When palladium replacing titanium in rutile (titanium dioxide) (charge 0, atom: Ti with 6 O at 1.94 to 1.98 Å, 3.6 Å from the defect) is calculated with HSE06 ΔSCF on r²SCAN geometries (remark: such values missed their lab check, which had only other elements), the ΔE$_{B}$(Ti 2p) relative to the perfect crystal is -0.05 eV.